- amorphous SiO2 with 4.1 OH per 100 Å² of surface, tricarbonyl(trimethylenemethane)ruthenium adsorbed on a full inhibitor layer of butyltrihydroxysilane (bound by Si(nBu)(OH)3 + H* → SiC4H11O2* + H2O; 2.8 per nm²), 1.45 nm² cell: transition-state theory on optB88-vdW//r²SCAN+rVV10 (remark: not checked against measurements; one patch of a glass that a learned potential made; the slab has a lower form; with estimated vibrations) Arrhenius activation energy of molecular desorption (250 °C) 0.80 eV, log10 of the rate constant of molecular desorption in s⁻¹ (150 °C) 8.0, log10 of the rate constant of molecular desorption in s⁻¹ (250 °C) 9.9, log10 of the rate constant of molecular desorption in s⁻¹ (350 °C) 11.1